## YNiSb in P63/mmc, fixed YNiAs cell
PBEsol results
magnetization M: 0.00 Bohr magnetons per atom